Calculated properties

formula & space group & case & method & specific surface energy [J m-2] \\
\hline
TiIrSi & F-43m & (110) surface & DFT-r2SCAN & 1.82 \\